First-principles data

According to r2SCAN+rVV10, an unsupported orthorhombic GeO2(001) film (α-PbO2 type, Pbcn, 6 cation layers) (2 H2O adsorbed per side per 46 Å², (2×1) surface unit cell, indices of the 4.3 × 5.3 × 4.8 Å bulk cell) (remark: not checked against measurements) has a mean cation–OH bond distance for 2-fold coordinated OH at the surface of 1.93 angstrom and a mean Bader charge of surface μ_2-OH of -0.61 e. At the r2SCAN meta-GGA level, B substituted for Si at the coincidence interface of tetragonal MoSi2(110) and the Ru(0001) surface (1 solute per 1.24 nm², 7:19 surface unit cell match, twist angle 4.2°, Ru strain 1.6% and 1.3%) (remark: this method missed its lab check; an idealized interface, with no sites tried inside the Ru; the conductor would break within itself first) shows a Rice-Wang change in work of separation per solute atom, solute on the Ru fracture surface (negative if embrittling) of -0.13 eV and a solute-induced change in work of separation, with the solute on the Ru side after fracture of -0.02 J m⁻². At the harmonic transition-state theory on RPBE//rev-vdW-DF2 level, the reaction SiN(CH3)2* → N(CH3)2* + Si* on Mo/Si-terminated tetragonal MoSi2(110) shows a log10(k_f/s⁻¹) at 200 °C of 7.2, a log10(k_f/s⁻¹) at 300 °C of 8.2, a log10(k_f/s⁻¹) at 400 °C of 9.0 and a base-10 logarithm of the per-site reverse rate constant in s⁻¹ at 300 °C and unit coverages of 5.9. According to HSE06 ΔSCF, an O atom (bonded to 1 H at 0.97 Å, 1 Si at 1.69 Å and 1 Ga at 1.95 Å; bonded to the added H; 2.9 Å into the amorphous SiO2 from the interface at the N face (000-1) of GaN) at interstitial H (charge +1; 3.4 Å into the amorphous SiO2 from the interface at the N face (000-1) of GaN) in a stack of SiO2 on the polar faces of GaN (remark: atoms' shifts narrowly missed their lab check; one small model of the interface) has an O 1s core-level shift with respect to the mean binding energy in the interior of a-SiO2 without the defect of 2.27 eV. According to r2SCAN ΔSCF on r2SCAN+rVV10 geometries, a surface O atom (bonded to H and 2 La, and to Al of the adsorbate; 0.2 Å above the adsorbate-free surface's top heavy atom) beside the adsorbed product of the step O-AlCl2* + H2O → O-AlCl(OH)* + HCl (earlier: AlCl3 monomer binds at O-H and loses Cl as HCl) on hydroxylated hexagonal La2O3(0001), with 10.0 OH per nm² (coverage 0.83 per nm²) (remark: its lab check passed, but had no case like this; one of several forms of this termination; the surface is metastable, as it has a lower form; the substrate's O line converged slowly; the product may have lower forms) has an initial-state contribution to the substrate-referenced oxygen 1s binding-energy shift of 1.94 eV. At the r2SCAN ΔSCF level, the metal atom (of those within 4 Å) whose 1s level changes most at an O vacancy (charge +2) in a-In–Ga–Zn–O with cation ratio In:Ga:Zn = 2:1:2 (remark: not checked against measurements; a learned potential made the glass; without the cell's charged background, about 0.2 eV higher per unit of positive charge; some sites include a lasting rearrangement of the glass) shows a mean Zn 2p binding energy of the 3 sites bound to 3 O minus that of all Zn atoms in the defect-free film of 0.93 eV and a mean Zn 2p binding energy of the 9 sites bound to 4 O minus that of all Zn atoms in the defect-free film of 0.10 eV. At the LAK on r2SCAN geometries level, an O atom (bonded to 1 In and 2 Ga; 3.62 Å from the defect) at interstitial H (charge -1; as H on metal; nearest metals Zn at 1.8 Å, In at 1.9 Å, Ga at 2.9 Å, Zn at 2.9 Å and In at 3.1 Å) in a-In–Ga–Zn–O with cation ratio In:Ga:Zn = 1:4:1 (remark: such values missed their lab check; a learned potential made the glass; usually not the lowest form at this charge) shows a ¹⁷O quadrupolar coupling constant C_Q of 4.22 MHz. According to PBEsol on HSE06 geometries, substitutional calcium on the aluminum site neighboring substitutional oxygen on the nitrogen site in 2H-aluminium nitride (charge +1, spin 1/2, about C1 symmetry, nucleus: Al with 4 N at 1.85 to 1.90 Å, 1.9 Å from the atom with the most spin) has a ²⁷Al C_Q of 4.66 MHz and an integrated spin magnetization in the atom's Voronoi volume of -0.002 electrons. According to transition-state theory on HSE06-D3(BJ)//r2SCAN+rVV10, the etch step (*Ge)(*GeH)2Ge• + BCl3(g) → (*Ge)(*GeH)2GeCl + BCl2(g) (the dangling bond taking Cl from BCl3) on H-covered Ge(110) with one adatom bound to each topmost Ge (computational cell spanning 1.36 nm² in the surface plane) (remark: this method missed its lab check on barriers; semilocal DFT tends to lower or remove radicals' barriers; the products lie above the transition state) has a log base 10 of the number of barrier crossings per second per open site from the gas at 25 °C and 1 Torr of -14.1, a log base 10 of the number of barrier crossings per second per open site from the gas at 250 °C and 1 Torr of -7.0, a log base 10 of the number of barrier crossings per second per open site from the gas at 600 °C and 1 Torr of -3.0, a common logarithm of the rate coefficient in s⁻¹ for crossing the barrier from the adsorbed state at 25 °C of -9.8, a common logarithm of the rate coefficient in s⁻¹ for crossing the barrier from the adsorbed state at 250 °C of -0.1 and a common logarithm of the rate coefficient in s⁻¹ for crossing the barrier from the adsorbed state at 600 °C of 5.1. According to r2SCAN+rVV10, Pd_5 on hydroxylated monoclinic HfO2(-111), terminal OH density 2.3 nm⁻², bridging OH density 2.3 nm⁻² (most favorable adsorption geometry found, cluster unreacted with the surface) (remark: this method missed its lab check; this method wrongly makes the bulk metal magnetic) has an E_form per atom (vs. bulk metal) of 1.55 eV. At the HSE06 ΔSCF on r2SCAN geometries level, substitutional gallium on the zirconium site neighboring substitutional titanium on the zirconium site in monoclinic zirconium(IV) oxide (charge -1, atom: Ga with 6 O at 1.93 to 2.47 Å, part of the defect) (remark: such values missed their lab check, which had only other elements) shows a Ga 2p core-level binding energy shift relative to substitutional Ga on the Zr site in charge state -1 of 0.02 eV. According to rev-vdW-DF2, IrCl3* on Si-precovered Ir(111), 7.8 Si nm⁻² (1.03 nm² of surface per periodic cell) (remark: the surface itself rearranges; a pose with a barely broken bond is lower; an adsorbed state may be short-lived; it may split as it lands) has a net QTAIM charge on the adsorbate of -1.76 e, a change in surface work function after adsorption of 0.60 eV and a harmonic ν_max of the adsorbate of 306 cm⁻¹. According to binary-encounter-Bethe (BEB) theory on Hartree-Fock orbitals with an ωB97M-V threshold, gaseous ScCp2H (name: bis(cyclopentadienyl)hydridoscandium) (remark: not checked against measurements) has an electron-impact ionization rate constant (Maxwellian EEDF, T_e = 2 eV) of 1.3e-15 m³/s, an electron-impact ionization rate constant (Maxwellian EEDF, T_e = 3 eV) of 8.2e-15 m³/s, an electron-impact ionization rate constant (Maxwellian EEDF, T_e = 5 eV) of 4.3e-14 m³/s and an electron-impact ionization rate constant (Maxwellian EEDF, T_e = 10 eV) of 1.9e-13 m³/s. According to PBE0-D3(BJ) on r2SCAN+rVV10 geometries, the reaction Zn-O + HF → Zn-F + H-O of one molecule with one Zn-O bond in a-Zn2SiO4 (single representative site, r(Zn–O) = 1.95 Å, 4 O on the attacked Zn, 1 Si + 2 Zn on the leaving O, angles to the bond 109°/135°) (remark: a learned potential made the glass; the attacked bond doesn't fully break; a higher saddle may lie on the way) has a calculated zone-centre energy gap of the cell at the reaction's saddle point of 4.89 eV. According to DD-RSH-CAM, substitutional calcium on the scandium site in ordered Sc0.125Al0.875N in Cm (ordered alloy) (remark: a lower state may be missing; a further charge may be stable; this method missed its lab check) has a highest thermodynamically stable charge state of 2 e and a lowest stable defect charge state of -1 e. At the r2SCAN+rVV10 level, CO adsorbed on α-cristobalite SiO2(101) with 4.9 OCH3 per nm² (coverage 0.61 per nm², intact) (remark: not checked against measurements; at best metastable, as a reacted form is lower in r2SCAN+rVV10) shows a ΔE_ads (negative means binding) of -0.14 eV. At the RPBE//r2SCAN+rVV10 level, the reaction Hf(C2H5)2* + 2 F* → Hf vacancy + HfF2(C2H5)2(g) at a top Hf atom (originally bonded to 6 F; already out on the surface, 6.3 Å from its lattice site) on fluorine-terminated m-HfO2(-111) with a F surface density of 18.3 nm⁻² (surface: rebuilt, cell area: 1.31 nm²) (remark: not checked against measurements; the surface has many rebuilt forms, and lower ones may exist; the surface is metastable, as it has a lower form) shows an E_des of the etch product of 0.50 eV. At the LAK on r2SCAN geometries level, an H atom (of a hydroxyl; nearest O at 0.977 and 1.99 Å; its O has Zn at 1.94 Å (which has 4 O), Zn at 2.14 Å (5 O), In at 2.45 Å (4 O)) at interstitial H (charge -1; as a hydroxyl; nearest metals Zn at 2.4 Å, Zn at 2.9 Å, In at 2.9 Å, Zn at 2.9 Å and In at 3.0 Å) in amorphous In-Zn oxide (In:Zn = 1:3) (remark: such values missed their lab check, which had only other elements; a learned potential made the glass; it may ionize in a larger cell; metals trap two of the electrons, and in HSE06 such forms are almost never as stable as charge +1; includes a lasting rearrangement of the glass) shows a quadrupolar coupling C_Q(²H) of 0.264 MHz and an electric-field-gradient (EFG) asymmetry η of 0.03. According to PBEsol ΔSCF on r2SCAN+rVV10 geometries, a surface O atom (bonded to H and 2 Al, and to Hf of the adsorbate; donating 2 H bonds to O; level with the adsorbate-free surface's top heavy atom; one of 2 alike) beside the adsorbed product of the step O-H* + Hf(NEtMe)4 → O-Hf(NEtMe)3* + HNEtMe on hydroxylated (0001) surface of α-Al2O3 with a bridging OH density of 15.3 nm⁻² (0.73 nm⁻² coverage) (remark: its lab check passed, but had no case like this; the product may have lower forms) has a binding energy E_b of the oxygen 1s level with respect to the vacuum level of the surface without adsorbates (calibrated to one measured line) of 535.67 eV and a binding energy offset of the oxygen 1s photoemission peak from the substrate's own peak of 1.33 eV. At the PBEsol on rescaled r2SCAN geometries level, an unsupported Ø 1.71 nm nanowire with [110] axial orientation, made of TiAl (titanium monoaluminide) in P4/mmm (indices of the four-atom cell, 40 atoms per repeat, Al20Ti20) shows a maximum magnetic moment per atomic site of 0.68 Bohr magnetons, a minimum local magnetic moment (negative if antiparallel to the largest) of -0.04 Bohr magnetons and a sum of local magnetic moments per 40-atom cell of 3.46 Bohr magnetons. At the HSE06 hybrid DFT level, a Ge monovacancy near the interface between Al2O3 and Ge(001) (interface 1 (upper (001) face of Ge, against Al2O3), 7.6 Å into the Ge, site coordinated by 4 Ge, E_F at VBM of Ge, Ge reference) (remark: one site in one model; a nearby site is lower; a lower state of another sort isn't counted; not converged with the cell's size; not checked against measurements) shows a formation energy for a defect charge of -3 of 3.54 eV. According to HSE06-D3(BJ)//r2SCAN+rVV10 with a CCSD(T) cluster correction, the etch step (*N)SiF3 + HF(g) + NH3(g) → *NH + NH3(g) + SiF4(g) (HF breaking the last Si-N back bond, with NH3 as the proton's relay; once the site has reacted with 2 HF) on F/NH-terminated β-Si3N4(0001) (6.0 F/nm², 6.0 NH/nm²) (computational cell spanning 1.50 nm² in the surface plane) (remark: r2SCAN+rVV10 missed its lab check on barriers) has an activation barrier relative to the adsorbed reactants of 1.20 eV, a ΔE‡ measured from the separated reactants of 0.14 eV, a reverse barrier from the adsorbed products of 1.64 eV and an overall activation energy (maximum energy rise from any state to any later state, desorption included) of 1.20 eV. At the HSE06 hybrid DFT level, F on N's site next to Mn on Ga's site in wurtzite GaN in P63mc (charge +1, spin 5/2, about Cs symmetry, nucleus: Ga with 4 N at 1.92 to 1.96 Å, 3.08 Å from the atom with the most spin, mean of 2 alike) (remark: the isotropic part lacks core polarization) shows an isotropic hyperfine parameter a(⁶⁹Ga) of 6.17 MHz and an anisotropic part (A∥ − a_iso)/2 of the ⁶⁹Ga hyperfine interaction of 0.67 MHz. According to PBEsol ΔSCF on r2SCAN+rVV10 geometries, a surface Co atom (bonded to 9 Co, and to 2 C of the adsorbate; 0.2 Å above the adsorbate-free surface's top heavy atom) beside intact adsorbed Mo(C6H6)2 on bare Co(0001) (coverage 1.19 per nm²) (remark: its lab check passed, but had no case like this; partly dissociated, with a bond stretched by over 18%; about the mean of a spin-split line) has a binding energy offset of the cobalt 2p3/2 photoemission peak from the substrate's own peak of -0.17 eV.